Simulation summary

[r²SCAN+SOC] Si5C (P2/m): average DOS within approximately ±0.4 eV of the Fermi level = 0.084 states/eV per atom